When Si2Ge3C3 (Cm) is calculated with GFN1-xTB (tight binding), the calculated band gap Eg is 1.0 eV.

We ran GGA-PBEsol on tetragonal potassium niobate and found that its calculated band gap Eg is 1.6 eV.

We ran rVV10 on a two-dimensional crystal of ordered MoS1.5Te0.5 (P2/m) (2 layers) and found that its calculated band gap Eg is 0.7 eV.

We ran evGW@r2SCAN on Sc2TaNbO8 (Immm) and found that its calculated band gap Eg is 4.4 eV.

We ran HISS on a two-dimensional crystal of Mg2Ga2S5 (P-3m1) (1 layer) and found that its calculated band gap Eg is 3.1 eV.

When a two-dimensional crystal of YTeBr (Pmmn) (1 layer) is calculated with HSE03, the calculated band gap Eg is 2.0 eV.

When a thin (001)-oriented layer of Fe4Al3 (about 10 Å thick ({100} on the underlying cubic axes), with Si for the outermost Al) is calculated with PBEsol+DMFT, the calculated band gap Eg is 0.0 eV.

We ran mTASK on a (1 0 0)-oriented IrCu surface (C2/m) (10.7 Å film) and found that its calculated band gap Eg is 0.0 eV.

We ran HISS on a (1 0 1)-oriented La5Ag4Sn surface (P4/mmm) (14.6 Å film) and found that its calculated band gap Eg is 0.0 eV.

When the (001) surface of MnAl2Ge (Cmcm) (11.8 Å film) is calculated with HSE12, the calculated band gap Eg is 0.0 eV.

When a (1 0 0)-oriented BaIrPtGa2 surface (P4/nmm) (8.7 Å film) is calculated with HSE, the calculated band gap Eg is 0.0 eV.

We ran WC on NbW3Ni4Ge4 (Pm) and found that its calculated band gap Eg is 0.0 eV.

We ran HSE on a (11-20)-oriented BaVAsO6 surface (P312) (7.5 Å film) and found that its calculated band gap Eg is 3.3 eV.

We ran r²SCAN on the (010) surface of MgLa2Pt2Al3 (Cm) (10.8 Å film) and found that its calculated band gap Eg is 0.0 eV.

We ran GGA-PBEsol on Co3Ni (P63/mmc) and found that its calculated band gap Eg is 0.0 eV.

We ran HISS on the (001) surface of low-temperature orthorhombic NaCN (Pmmn) (4.9 Å film) and found that its calculated band gap Eg is 7.2 eV.